Calculated properties

formula; space group; case; method; remark; result
beta-trisilicon tetranitride; P6_3/m, hexagonal; Se replacing N (SeN), N site with 3 Si ligands, mean bond length 1.74 Å, net spin moment 0 μB when the charge is +1 and 1 μB when it is 0, metastable geometry at charge 0; DD-r2SCAN; "one charge is never the lowest (negative U); such barriers missed their lab check, and real ones can be far lower"; classical hole trapping barrier from configuration-coordinate potential energy curves, defect charge 0 before capture 1.83 eV
β-carborundum; -; Si vacancy defect (VSi), total magnetic moment 0 μB for q = 0 and 1 μB for q = -1, metastable configuration at q = -1; HISS; "the spin is unsure; may be a broken-symmetry spin state; such barriers missed their lab check, and real ones can be far lower"; "classical electron-capture energy barrier from the crossing of the configuration-coordinate curves, initial charge 0 0.21 eV; electron capture barrier from Marcus theory (initial charge state 0) 0.06 eV; classical hole trapping barrier from configuration-coordinate potential energy curves, defect charge -1 before capture 1.86 eV; Marcus barrier for hole capture in charge state -1 2.06 eV"
quartz (silicon(IV) oxide); P3_221, trigonal; Cd replacing Si (CdSi), spin state with total moment 1 μB for defect charge +1 and 0 μB for defect charge 0; r2SCAN meta-GGA; "it has rearranged away from the named sites; the same atoms are lower as another defect; from an extrapolated curve; such barriers missed their lab check, and real ones can be far lower"; "classical hole trapping barrier from configuration-coordinate potential energy curves, defect charge 0 before capture 0.01 eV; Marcus barrier for hole capture in charge state 0 0.02 eV"
monoclinic hafnium(IV) oxide; -; Zr-vacancy pair (ZrHf–VO), O site in a shell of 4 Hf, mean radius 2.20 Å, charge states 0 and -1 with net moments of 0 μB and 1 μB respectively; DD-r2SCAN; "from an extrapolated curve; such barriers missed their lab check, and real ones can be far lower"; classical electron-capture energy barrier from the crossing of the configuration-coordinate curves, initial charge 0 0.01 eV
diamond cubic elemental silicon; Fd-3m, cubic; S-Cl pair (S_Si–Cl_i), spin state with total moment 0 μB for defect charge +1 and 1 μB for defect charge 0; HISS; "it has rearranged away from the named sites; one vibration describes it poorly; from an extrapolated curve; such barriers missed their lab check, and real ones can be far lower"; "classical electron-capture energy barrier from the crossing of the configuration-coordinate curves, initial charge +1 0.02 eV; electron capture barrier from Marcus theory (initial charge state +1) 0.01 eV"
monoclinic gallium sesquioxide; -; C replacing O (CO), O site with 3 Ga ligands, mean bond length 1.91 Å, net spin moment 1 μB when the charge is +3 and 0 μB when it is +2, metastable geometry at charge +2; HISS; "it has rearranged away from the named sites; one charge is never the lowest (negative U); such barriers missed their lab check, and real ones can be far lower"; "classical electron-capture energy barrier from the crossing of the configuration-coordinate curves, initial charge +3 0.01 eV; electron capture barrier from Marcus theory (initial charge state +3) 0.02 eV"
sapphire (aluminum(III) oxide); -; Rh replacing Al (RhAl), spin state with total moment 1 μB for defect charge +1 and 0 μB for defect charge 0; r2SCAN meta-GGA; "from an extrapolated curve; such barriers missed their lab check, and real ones can be far lower"; classical hole trapping barrier from configuration-coordinate potential energy curves, defect charge 0 before capture 0.02 eV
wurtzite gallium mononitride; -; Re replacing Ga (ReGa), spin state with total moment 1 μB for defect charge +1 and 0 μB for defect charge 0; HISS; such barriers missed their lab check, and real ones can be far lower; "classical electron-capture energy barrier from the crossing of the configuration-coordinate curves, initial charge +1 0.04 eV; electron capture barrier from Marcus theory (initial charge state +1) 0.04 eV"
monoclinic indium gallium zinc oxide; P2/m, monoclinic; Co replacing Ga (CoGa), no cation disorder, net spin moment per supercell 3 μB in charge state +1 and 4 μB in charge state 0; DD-r2SCAN; "the spin is unsure; such barriers missed their lab check, and real ones can be far lower"; classical electron-capture energy barrier from the crossing of the configuration-coordinate curves, initial charge +1 1.14 eV
zinc blende GeSi; F-43m, cubic; vacancy-F pair (Vac_Si–F_i), chemically ordered alloy, total spin moment of 1 μ_B in the 0 charge state and 2 μ_B in the -1 charge state; HISS; "the same atoms are lower as another defect; the spin is unsure; from an extrapolated curve; such barriers missed their lab check, and real ones can be far lower"; classical hole trapping barrier from configuration-coordinate potential energy curves, defect charge -1 before capture 0.96 eV
monoclinic ZrO2; P21/c; Te on O's site, on the O site with 3 Zr neighbours at a mean 2.09 Å, net spin 1 μB at charge +3 and 0 μB at charge +2, in a metastable form at charge +3; DD-r2SCAN; "it has rearranged away from the named sites; one charge is never the lowest (negative U); such barriers missed their lab check, and real ones can be far lower"; "classical electron-capture energy barrier from the crossing of the configuration-coordinate curves, initial charge +3 1.85 eV; electron capture barrier from Marcus theory (initial charge state +3) 1.96 eV"